{"compound": "Al₂Ag₂SSe₃", "space_group": "C2", "system": "uniaxial [100] strain of +3.6%", "method": "GGA-PBEsol", "remark": "without LO-TO splitting", "top optical phonon [cm-1]": 397}
{"compound": "HfBaN₂", "space_group": "P4/nmm", "method": "PET-MAD-S 1.6 (machine-learned potential)", "remark": "without LO-TO splitting", "top optical phonon [cm-1]": 703}
{"compound": "MgScIrPb", "space_group": "F-43m", "method": "GGA-PBEsol", "remark": "without LO-TO splitting", "top optical phonon [cm-1]": 282}
{"compound": "AuGa₂InAs₄", "space_group": "Pmm2", "method": "MACE-MPA-0 (machine-learned potential)", "remark": "without LO-TO splitting", "top optical phonon [cm-1]": 232}
{"compound": "InZr₄GeN₂", "space_group": "P6̄m2", "method": "PET-OMat-S (machine-learned potential)", "remark": "without LO-TO splitting", "top optical phonon [cm-1]": 494}
{"compound": "BiLaNa₂S₄", "space_group": "P2/m", "method": "r²SCAN", "remark": "without LO-TO splitting", "top optical phonon [cm-1]": 265}
{"compound": "NbPd6Sb", "space_group": "P4/mmm", "method": "GGA-PBEsol", "remark": "without LO-TO splitting", "top optical phonon [cm-1]": 205}
{"compound": "GaInZr₆", "space_group": "Pm3̄", "method": "SevenNet-l3i5 (machine-learned potential)", "remark": "without LO-TO splitting", "top optical phonon [cm-1]": 169}
{"compound": "PtTiSSe₃", "space_group": "P3m1", "method": "rVV10", "remark": "without LO-TO splitting", "top optical phonon [cm-1]": 297}
{"compound": "CdMgTe₂", "space_group": "P4̄m2", "system": "at p = 1.5 GPa", "method": "r²SCAN", "remark": "without LO-TO splitting", "top optical phonon [cm-1]": 268}
{"compound": "InGa2P2Bi", "space_group": "Cm", "method": "PET-OMAD-S (machine-learned potential)", "remark": "without LO-TO splitting", "top optical phonon [cm-1]": 350}
{"compound": "Nb₂SrBa₃O₉", "space_group": "P3̄m1", "system": "(0001) biaxial strain, ε = -2.4%", "method": "GGA-PBEsol", "remark": "without LO-TO splitting", "top optical phonon [cm-1]": 831}
{"compound": "Pb5Se3Te2", "space_group": "Immm", "system": "at 1 GPa", "method": "GFN1-xTB (tight binding)", "remark": "without LO-TO splitting", "top optical phonon [cm-1]": 186}
{"compound": "LiSr₂NaCl₆", "space_group": "R3", "method": "GGA-PBEsol", "remark": "without LO-TO splitting", "top optical phonon [cm-1]": 227}
{"compound": "FeEu₂H₆", "space_group": "Fm3̄m", "method": "r²SCAN", "remark": "without LO-TO splitting", "top optical phonon [cm-1]": 1619}
{"compound": "InAuNiPd", "space_group": "Pmmm", "system": "(001) biaxial strain, ε = -1%", "method": "SevenNet-0 (machine-learned potential)", "remark": "doubtful: it relaxed to a cell whose proportions differ from the given one's by over 8%; without LO-TO splitting", "top optical phonon [cm-1]": 191}
{"compound": "La₄Se₅S", "space_group": "P1̄", "method": "r²SCAN", "remark": "without LO-TO splitting", "top optical phonon [cm-1]": 229}
{"compound": "RbRaF6", "space_group": "Pm-3", "system": "+1% uniaxial strain along [001]", "method": "r²SCAN", "remark": "without LO-TO splitting", "top optical phonon [cm-1]": 317}
{"compound": "In5AlAs6", "space_group": "P3m1", "method": "PET-MAD-S 1.6 (machine-learned potential)", "remark": "without LO-TO splitting", "top optical phonon [cm-1]": 363}
{"compound": "Ba3Lu4O9", "space_group": "R3", "system": "+1.5% uniaxial strain along [1-100]", "method": "r²SCAN", "remark": "without LO-TO splitting", "top optical phonon [cm-1]": 679}
{"compound": "GaAgSe₂O₈", "space_group": "C2/m", "system": "(001) biaxial strain, ε = -1%", "method": "r2SCAN+D3(BJ)-ATM", "remark": "without LO-TO splitting", "top optical phonon [cm-1]": 966}
{"compound": "Al₃Ag", "space_group": "Pmmm", "system": "same cell size and shape as NiAl₃", "method": "LDA", "remark": "without LO-TO splitting", "top optical phonon [cm-1]": 423}
{"compound": "LaAuInGa2", "space_group": "Imm2", "method": "PET-OMAD-S (machine-learned potential)", "remark": "without LO-TO splitting", "top optical phonon [cm-1]": 223}
{"compound": "Cu₂Rh", "space_group": "P3̄m1", "method": "BEEF-vdW", "remark": "without LO-TO splitting", "top optical phonon [cm-1]": 224}